crystal  case  method  remark  result
H₂O on Ge(100)-(2×1) with each dimer atom capped by a single Cl  undissociated, 0.78 molecules/nm²  RPBE-D3//r2SCAN+rVV10  not checked against measurements  adsorbate binding energy Eb (more negative = stronger binding) -0.42 eV
HfCl₄ on non-crystalline HfO₂ with 6.7 F per nm²  undissociated, 0.84 molecules/nm²  HSE06-D3//r2SCAN+rVV10  not checked against measurements; one small patch, and a learned potential made the glass; the surface is metastable, as it has a lower form; a bond of the surface opens  adsorbate binding energy Eb (more negative = stronger binding) -2.06 eV
SiF₂ on NH-terminated TiN(111), with 1 ML NH in the next-layer N sites  undissociated, 1.08 molecules/nm²  vdW-DF2  not checked against measurements; an idealized termination  adsorbate binding energy Eb (more negative = stronger binding) -1.37 eV
SiH4 adsorbed on β-Si3N4(0001) with 6.0 NH2 and 6.0 NH per nm²  coverage 0.67 per nm², intact  RPA@PBEsol//r2SCAN+rVV10  not checked against measurements  adsorbate binding energy Eb (more negative = stronger binding) -0.13 eV
2,3-dimethyl-1,3-butadiene adsorbed on α-cristobalite SiO2(101) with 4.9 single silanols per nm²  coverage 0.61 per nm², intact  rev-vdW-DF2//r2SCAN+rVV10  the same calculation in r2SCAN+rVV10 missed its lab check  adsorbate binding energy Eb (more negative = stronger binding) -0.55 eV
WO₂Cl on Si-terminated tetragonal WSi₂(112)  -  optB88-vdW//rev-vdW-DF2  the same calculation in rev-vdW-DF2 missed its lab check  adsorption energy ΔE_ads (exothermic negative) -4.72 eV; formation energy (reference phases: W(s), HCl(g), H₂O(g), H₂(g)) -3.30 eV
Hf(OMe)4 adsorbed on bare α-MoO3(010)  undissociated, 0.77 molecules/nm²  RPBE-D3//r2SCAN+rVV10  not checked against measurements; counts from the monomer, though the vapour can be largely dimers  adsorbate binding energy Eb (more negative = stronger binding) -0.33 eV
fluorinated α-Al₂O₃(0001) (15.3 bridging F/nm²) with adsorbed HI  undissociated, 0.73 molecules/nm²  rev-vdW-DF2//r2SCAN+rVV10  not checked against measurements  adsorbate binding energy Eb (more negative = stronger binding) -0.14 eV
N₂O on clean Ta(110)  undissociated, 0.81 molecules/nm²  vdW-DF2  the same calculation in r2SCAN+rVV10 missed its lab check; at best metastable, as a reacted form is lower in r2SCAN+rVV10  adsorbate binding energy Eb (more negative = stronger binding) -2.83 eV
H₂ on θ = 0.5 ML O (threefold hollows, 2×1) on Mo(110)  undissociated, 0.89 molecules/nm²  RPBE  not checked against measurements  adsorbate binding energy Eb (more negative = stronger binding) 0.19 eV
adsorbed H₂S on 4H-SiC(0001̄):H with every surface C site bearing one H  undissociated, 1.02 molecules/nm²  CCSD(T)-corrected RPA+rSE//r2SCAN+rVV10  not checked against measurements  adsorbate binding energy Eb (more negative = stronger binding) -0.14 eV
AlMe2Cl adsorbed on bare Si(100), with buckled dimers (p(2×2))  undissociated, 0.85 molecules/nm²  RPA+rSE@PBEsol//r2SCAN+rVV10  not checked against measurements; partly dissociated, with a bond stretched by over 18%; counts from the monomer, though the vapour can be largely dimers; at best metastable, as a reacted form is lower in r2SCAN+rVV10  adsorbate binding energy Eb (more negative = stronger binding) -1.88 eV
TiCl₄ on 1 ML fcc-site H preadsorbed on Ru(0001)  undissociated, 0.99 molecules/nm²  rev-vdW-DF2  not checked against measurements  adsorbate binding energy Eb (more negative = stronger binding) -0.40 eV
AlF on the mixed aluminum/nickel-terminated NiAl (110) surface  -  r2SCAN+rVV10//rev-vdW-DF2  the same calculation in rev-vdW-DF2 missed its lab check  adsorption energy ΔE_ads (exothermic negative) -2.72 eV; reaction energy of formation from solid aluminum, gaseous HF and gaseous H₂ -2.26 eV
CF4 adsorbed on bare Ir(111)  coverage 0.98 per nm², intact  rev-vdW-DF2  the same calculation in r2SCAN+rVV10 missed its lab check  adsorbate binding energy Eb (more negative = stronger binding) -0.16 eV
SiMe4 adsorbed on bare C54-TiSi2(001)  undissociated, 0.64 molecules/nm²  rev-vdW-DF2  not checked against measurements; the thin slab distorts; the surface is metastable, as it has a lower form  adsorbate binding energy Eb (more negative = stronger binding) -0.66 eV
Cl adatom on clean InAs(110)  surface coverage 0.64 /nm²  rev-vdW-DF2//r2SCAN+rVV10  the same calculation in r2SCAN+rVV10 missed its lab check; a self-trapped state could be lower; the gap nearly closes, so it's sensitive to the cell and method  adsorbate binding energy Eb (more negative = stronger binding) -2.56 eV; ΔE_ads relative to ½ Cl₂(g) -1.14 eV
Al(NMe2)3 adsorbed on bare CoSi2(111), ending in a Si-Co-Si trilayer  undissociated, 0.91 molecules/nm²  r2SCAN+rVV10  not checked against measurements; counts from the monomer, though the vapour can be largely dimers  adsorbate binding energy Eb (more negative = stronger binding) -3.48 eV
atomic O adsorbed on bare rutile TiO2(110)  coverage 0.87 per nm²  HSE06-D3//r2SCAN+rVV10  not checked against measurements; depends on the slab's thickness  adsorbate binding energy Eb (more negative = stronger binding) -1.74 eV; ΔE_ads relative to ½ O₂(g) 0.98 eV
SiF₃I on Si-terminated tetragonal MoSi₂(112)  -  r2SCAN+rVV10//rev-vdW-DF2  the same calculation in rev-vdW-DF2 missed its lab check  adsorption energy ΔE_ads (exothermic negative) -0.40 eV; ΔE_form (ref. HF(g), SiH₄(g), HI(g), H₂(g)) -5.13 eV